Crystal; Symmetry; Case; Method; Remark; Defect formation enthalpy ΔH_f [eV]
SnGeO2; P4/nmm; neutral Sn-on-Ge antisite, 32-atom cell, from the pure elements; MACE-MPA-0 (machine-learned potential); doubtful: it includes the strain energy of another functional's geometry; -0.42
TiSi3O8; Cmmm; neutral Ti-on-Si antisite (site 2 of 2), 24-atom cell, from the pure elements; DFT (PBEsol); -; -0.54
β-Ge3N4; P63/m; neutral Ge vacancy, 28-atom cell, Ge-rich; MACE-MPA-0 (machine-learned potential); -; 8.64
GeSi11; P-4m2; neutral Si vacancy (site 3 of 6), 48-atom cell, Si-rich; DFT (PBE); -; 3.39
Mn6FeCu; Pm-3; neutral Cu vacancy, 32-atom cell, from the pure elements; DFT (PBE); doubtful; 0.79
trigonal ordered In0.5Ga0.5S0.75Se0.25; P3m1; neutral sulfur antisite on the selenium site, (0001) biaxial strain ε = +1.5%, 32-atom cell, relative to the pure elements; SevenNet-0+D3(BJ) (machine-learned potential); -; -0.31
tetragonal ThSbSe; P4/nmm; neutral missing selenium atom, pure-element reservoirs, 24-atom supercell; DFT (PBEsol); -; 4.27
orthorhombic Sc2Ta2GaAs; F222; neutral missing arsenic atom, pure-element reservoirs, 36-atom supercell; DFT (PBE); -; 4.00
tetragonal NiSi3P4; I-42m; neutral missing silicon atom (site 1 of 2), pure-element reservoirs, 32-atom supercell; DFT (PBEsol); -; 2.30
monoclinic TaNb2C3; P2/m; neutral missing niobium atom (site 3 of 3), pure-element reservoirs, 24-atom supercell; DFT (PBE); doubtful: it includes the strain energy of another functional's geometry; 4.60
tetragonal ordered Hf0.5Zr0.5C; P4/mmm; neutral zirconium antisite on the hafnium site, pure-element reservoirs, 32-atom supercell; DFT (r2SCAN); -; 0.20
triclinic Sb6SeTe8; P1; neutral missing antimony atom (site 1 of 6), pure-element reservoirs, 30-atom supercell; PET-OMat-S+D3(BJ) (machine-learned potential); -; 1.26